- Zr2Co6C (Fm-3m): DFT-r2SCAN nearest-neighbour Co–C distance 1.90 Å, nearest-neighbour Zr–Co distance 2.64 Å
- nickel cobalt cyclotetraphosphate (NiCoP4O12) (C2/c): r²SCAN+U nearest-neighbour P–O distance 1.47 Å, nearest-neighbour Ni–O distance 2.01 Å, nearest-neighbour Co–O distance 2.02 Å
- Hf2NiIr intermetallic (P2_1/m): DFT-r2SCAN nearest-neighbour Hf–Ni distance 2.65 Å, nearest-neighbour Hf–Ir distance 2.71 Å
- KCe3S6 (P21/m): r²SCAN+rVV10 nearest-neighbour Ce–S distance 2.73 Å, nearest-neighbour K–S distance 3.30 Å
- Sc2Rh5InB2 (scandium rhodium indium boride) (P4/mbm): DFT-r2SCAN nearest-neighbour Rh–B distance 2.18 Å, nearest-neighbour Sc–B distance 2.70 Å, nearest-neighbour Rh–In distance 2.71 Å
- YbHfO3 (Pnma): DFT-r2SCAN nearest-neighbour Hf–O distance 2.09 Å, nearest-neighbour Yb–O distance 2.32 Å
- Cs2NpIr3O12 (R-3m): DFT-r2SCAN nearest-neighbour Ir–O distance 1.91 Å, nearest-neighbour Np–O distance 2.06 Å, nearest-neighbour Cs–O distance 3.17 Å
- NaAuS (sodium gold sulfide) (Ccce): DFT-r2SCAN nearest-neighbour Au–S distance 2.31 Å, nearest-neighbour Na–S distance 2.80 Å
- C3H10BF4N (P2_1/m): r²SCAN+rVV10 nearest-neighbour H–N distance 1.03 Å, nearest-neighbour C–H distance 1.09 Å, nearest-neighbour B–F distance 1.40 Å
- Hf3CuZn3 intermetallic (Imm2): DFT-r2SCAN nearest-neighbour Cu–Zn distance 2.41 Å, nearest-neighbour spacing d(Zn–Zn) 2.47 Å, nearest-neighbour Hf–Zn distance 2.82 Å, nearest-neighbour Hf–Cu distance 2.85 Å
- La2RuAu (Amm2): DFT-r2SCAN nearest-neighbour La–Ru distance 2.35 Å, nearest-neighbour Ru–Au distance 3.13 Å
- La2AgInTe5 (Cmc21): r²SCAN+rVV10 nearest-neighbour Ag–Te distance 2.75 Å, nearest-neighbour In–Te distance 2.79 Å, nearest-neighbour La–Te distance 3.28 Å
- ScNi2Al intermetallic (P6_3/mmc): DFT-r2SCAN nearest-neighbour spacing d(Ni–Ni) 2.29 Å, nearest-neighbour Ni–Al distance 2.48 Å, nearest-neighbour Sc–Ni distance 2.54 Å
- VFeRuAl intermetallic (F-43m): DFT-r2SCAN nearest-neighbour Fe–Al distance 2.52 Å, nearest-neighbour V–Fe distance 2.52 Å, nearest-neighbour V–Ru distance 2.52 Å
- CaCoNiGe2 (calcium cobalt nickel germanide) (I-4m2): DFT-r2SCAN nearest-neighbour Co–Ge distance 2.34 Å, nearest-neighbour Ni–Ge distance 2.34 Å, nearest-neighbour Ca–Ge distance 3.14 Å
- C12H16O2 (P-1): r²SCAN+rVV10 nearest-neighbour C–H distance 1.09 Å, nearest-neighbour C–O distance 1.21 Å, nearest-neighbour spacing d(C–C) 1.51 Å
- SrSn5Te6 (C2/m): r²SCAN+rVV10 nearest-neighbour Sn–Te distance 3.14 Å, nearest-neighbour Sr–Te distance 3.26 Å
- Au4SnSb (C2/m): DFT-r2SCAN nearest-neighbour Au–Sb distance 2.85 Å, nearest-neighbour spacing d(Au–Au) 2.89 Å, nearest-neighbour Au–Sn distance 2.89 Å
- RbTlPuCl6 (rubidium thallium plutonium chloride) (P-31c): r²SCAN+rVV10 nearest-neighbour Pu–Cl distance 2.60 Å, nearest-neighbour Tl–Cl distance 3.17 Å, nearest-neighbour Rb–Cl distance 3.28 Å
- Sc6CuAs2 (scandium copper arsenide) (P-62m): DFT-r2SCAN nearest-neighbour Sc–Cu distance 2.66 Å, nearest-neighbour Sc–As distance 2.82 Å
- MgHfNiZn (F-43m): DFT-r2SCAN nearest-neighbour Hf–Ni distance 2.73 Å, nearest-neighbour Mg–Ni distance 2.73 Å, nearest-neighbour Mg–Zn distance 2.73 Å
- Cs2 Ge1 Te3 (C2/m): r²SCAN+rVV10 nearest-neighbour Ge–Te distance 2.53 Å, nearest-neighbour Cs–Te distance 3.73 Å
- Sc3Pt3Zn2 intermetallic (P6_3/mcm): DFT-r2SCAN nearest-neighbour spacing d(Zn–Zn) 2.63 Å, nearest-neighbour Sc–Pt distance 2.71 Å
- LiAg2F4 (Fddd): DFT-r2SCAN nearest-neighbour Li–F distance 1.83 Å, nearest-neighbour Ag–F distance 2.18 Å